DFT results

| Compound | Symmetry | System | Method | Remark | Result |
|---|---|---|---|---|---|
| Mo3Al | Pm-3n | Cl trapped at a vacancy of Mo, Cl next to 3 Al and 6 Mo, including the vacancy's formation, Cl taken from Cl2 gas, removed Mo referred to the pure element | r2SCAN | not checked against measurements | solution energy E_sol excluding zero-point energy 3.89 eV; heat of solution with zero-point correction 3.91 eV |
| O at an interstitial site in amorphous In-Ga-Zn oxide (In:Ga:Zn = 2:1:2 at. ratio) | - | at a site where it rests at charge 0 as a peroxide ion, with O bonded to Ga at 2.05 Å, In at 2.24 Å, and O bonded to Ga at 1.91 Å, In at 2.21 Å | HSE06 | a learned potential made the glass; not checked against measurements, and a related check on crystals missed; the RPA puts such levels lower in energy; one site in one model | Ec − ε(0/2-) 0.70 eV |
| amorphous In-Ga-Zn oxide (In:Ga:Zn = 2:1:1) | - | In atom (bonded to 6 O; 2.61 Å from the defect) at interstitial H (charge -1; as a hydroxyl; nearest metals In at 2.6 Å, In at 2.6 Å, Ga at 2.6 Å, In at 3.0 Å and In at 3.1 Å) | LAK on r2SCAN geometries | such values missed their lab check, which had only other elements; a learned potential made the glass; it may ionize in a larger cell; metals trap two of the electrons, and in HSE06 such forms are almost never as stable as charge +1; includes a lasting rearrangement of the glass | ¹¹⁵In quadrupole coupling C_Q (eQV_zz/h) 193 MHz |
| gas-phase ion-pair formation e⁻ + SiMe(OH)3 → Si(OH)3⁺ + CH3⁻ + e⁻ | - | - | PBE0-D3(BJ)//ωB97X-D3(BJ) | not checked against measurements | thermochemical threshold at 0 K 10.87 eV |
| bond-breaking step that turns adsorbed Co(CH2CHCH2)(CO)3 into adsorbed Co(CH2CHCH)(CO)3 plus hydrogen adatom on Co/Si-terminated CoSi(100) | - | - | rev-vdW-DF2 | - | C-H separation at the saddle point for the dissociating bond 1.54 angstrom; ν_imag of the transition state (magnitude, slab frozen) 602 1/cm; Bader charge on the adsorbate in the transition state (net) -0.66 e; ZPE(TS) − ZPE(reactant state) -0.13 eV |
| interstitial hydrogen near the interface of SiO2 with Si0.75Ge0.25(110) pseudomorphically strained to Si | - | 0.1 Å into the Si0.75Ge0.25 from interface 2, bonded to 1 O at charge +1, bonded to 1 Si at charge -1 | HSE06 | one site in one model; its depth differs with its charge; this method missed its lab check; includes rebonding | configuration-coordinate difference ΔQ between the +1 and -1 charge states 12.6 amu^½ Å |
| BF3 adsorbed on the clean W(110) surface | - | coverage 0.88 per nm², intact | rev-vdW-DF2 | - | shortest B-W bond length between adsorbate and surface 2.46 angstrom |
| cubic Mo | Im-3m | Fe solute substituting for Mo at the screw dislocation with Burgers vector 1/2⟨111⟩, Burgers vector 1/2⟨111⟩, line along ⟨111⟩, one defect per 8.1 Å of line | PBEsol | - | nearest-neighbor distance of Fe in the bulk 2.7 angstrom; Lowdin charge of Fe, bulk 0.50 e; Hirshfeld magnetic moment of Fe in the bulk 2.34 μ_B |
| pristine monoclinic HfO2(-111) | - | C atom (bonded to O and 2 C) of intact adsorbed acetylacetone (enol), coverage 0.76 per nm² | r2SCAN on r2SCAN+rVV10 geometries | at best metastable, as a reacted form is lower | Q_Bader of C (ground state) 0.59 e; Bader charge of C with the core hole (hole charge included) -0.50 e; number of electrons gained by the adsorbate on core-hole formation from Bader analysis, which overestimates the charge transfer 0.28 |
| scission of SiI3* into SiI2* and I* on the (100) face of the δ phase of Ni2Si terminated by Ni (axes b < a < c) | - | - | rev-vdW-DF2 | this method missed its lab check; no saddle was found on the path | energy of the highest point on the proposed path relative to the adsorbed reactant 0.00 eV |
| gas-phase reaction Ag(iPr-amd) → Ag + iPr-amd | - | iPr-amd: N,N'-diisopropylacetamidinato | a collision-limit estimate on PBE0-D3(BJ) | not checked against measurements | log10(k∞,max/s⁻¹) at 200 °C -3.4; log10(k∞,max/s⁻¹) at 300 °C 0.1; log10(k∞,max/s⁻¹) at 400 °C 2.6 |
| bond-breaking step that turns adsorbed CH3OH into adsorbed CH3O plus hydrogen adatom on Al/Ni-terminated NiAl(110) | - | - | harmonic transition-state theory on rev-vdW-DF2 | this method missed its lab check on barriers | log10 of the rate constant of the forward reaction in s⁻¹ at 200 °C 8.7; log10 of the rate constant of the forward reaction in s⁻¹ at 300 °C 9.3; log10 of the rate constant of the forward reaction in s⁻¹ at 400 °C 9.8; log10 of the reverse rate coefficient in s⁻¹ per surface site at 300 °C, for unit coverages of the reacting species 4.0; reactive sticking coefficient at 300 °C (log10) -0.8 |
| dissociation step *CHC → *CH + *C on the Si-terminated (10-12) facet of NbSi2 | - | - | r2SCAN+rVV10//rev-vdW-DF2 | not checked against measurements | energy change of the surface reaction, each species adsorbed on its own 0.43 eV |
| interstitial Cu at the Σ5 (001) twist grain boundary in diamond-cubic Si | - | charge +1, one solute atom per 1.48 nm² | r2SCAN | not checked against measurements; no finite-size charge correction | E_seg at the most stable segregation site, relative to an interstitial site in bulk Si (negative if bound) -0.62 eV |
| electron-impact cracking of InCl3(OH2) gas to InCl3⁺ + H2O + 2e⁻ | - | - | r2SCAN-D4//ωB97X-D3(BJ) | not checked against measurements | thermochemical threshold at 0 K 11.60 eV |
| polar orthorhombic (Pca21) HfO2 with Si on 6.25% of the cation sites | - | (001) film at -3% biaxial strain, one quasi-random Hf30Si2O64 cell | r2SCAN+rVV10 | - | cell volume divided by the number of cation sites 31.72 Å3; average polar anion displacement relative to the fluorite structure 0.278 angstrom; mean of the two in-plane normal stresses (positive in tension) -12.5 GPa |
| melt-quenched amorphous InGaZnO4 (quench rate 270 K/ps) | - | In atom (bonded to 5 O; 3.99 Å from the defect) at an O vacancy (charge 0; the missing O was bonded to 2 In and 1 Zn; nearest metals Zn at 1.7 Å, In at 1.8 Å, In at 2.3 Å, Ga at 3.2 Å and Ga at 3.2 Å) | r2SCAN | not checked against measurements; a learned potential made the glass; with the core hole its sign may differ | initial-state contribution to the In 1s binding energy shift from the average over In atoms in the defect-free film -0.11 eV; initial-state In 1s core-level shift (CLS) from the same atom's binding energy in the pristine structure -0.01 eV |
| Al2O3/cation-terminated In0.5Ga0.5As(001) | - | mean line of the regular Ga atoms inside the In0.5Ga0.5As in a stack | PBEsol ΔSCF on HSE06 geometries | one small model of the interface; the alloy is an ordered stand-in | Ga 2p ΔBE, solid (vs. In0.5Ga0.5As VBM) minus GaCl3 gas (vs. vacuum level) -9.05 eV |
| isolated system of one neutral potassium atom and one neutral thallium atom | - | lowest electronic state found, classical scattering by the repulsive part of the potential, by centre-of-mass energy | scalar-relativistic r2SCAN | not checked against measurements | σm at 100 eV 4.84 Å²; σm at 300 eV 2.92 Å²; σm at 1000 eV 1.57 Å²; σm at 3000 eV 0.814 Å² |
| Td-TaIrTe4 | - | r2SCAN structure, axes a < b < c | r2SCAN + Boltzmann transport with a constant mean free path | this method missed its lab check; without dispersion, so weakly bound layers or chains may lie too far apart; its Fermi surface is small, so slight doping could change this greatly; the bands' parts of the mean Hall coefficient nearly cancel, so unequal scattering could change even its sign; so anisotropic that a polycrystal's value can lie far from the mean | effective carrier density derived from the magnitude of the averaged Hall coefficient at 295 K 0.0418 ×10²² cm⁻³; Hall mobility per nm of mean free path at 295 K 6.80 cm²/Vs |
| LaBr⁻ + O dissociation channel of isolated LaOBr⁻ | - | - | ωB97M-V//ωB97X-D3(BJ) | not checked against measurements | reaction energy for dissociation at 0 K 7.67 eV |
| 4H-SiC | P63mc | vacancy of Si next to interstitial F, 4H polytype, charge -1, spin 1, on the hexagonal site of Si, about Cs symmetry, nucleus: C with 4 Si at 1.87 to 1.90 Å, 2.89 Å from the atom with the most spin, mean of 2 alike | r2SCAN on HSE06 geometries | in a test radical the isotropic part was over 25% off the all-electron value | ¹³C Fermi contact term a 8.36 MHz; dipolar ¹³C hyperfine coupling constant T (A∥ = a_iso + 2T) 1.53 MHz |
| the gas-phase protolysis Al(CH3CH(CH3)O)(CH3)2 + HCOOH → Al(CH3CH(CH3)O)(HCOO)(CH3) + CH4 | - | - | transition-state theory with Eckart tunneling on ωB97M-V//ωB97X-D3(BJ) | this method missed its lab check on rates; overstated, as the saddle lies below the reactants | base-10 logarithm of the high-pressure-limit probability of reaction per collision at 100 °C 0.0; base-10 logarithm of the high-pressure-limit probability of reaction per collision at 200 °C -0.4; base-10 logarithm of the high-pressure-limit probability of reaction per collision at 300 °C -1.3; base-10 logarithm of the high-pressure-limit probability of reaction per collision at 400 °C -2.1 |
| 2,2,6,6-tetramethyl-3,5-heptanedione (enol) adsorbed on bare TiN(100) | - | coverage 0.56 per nm², intact | r2SCAN+rVV10 | - | net charge of the adsorbed species by Bader partitioning -1.24 e; adsorption-induced work function change 0.17 eV |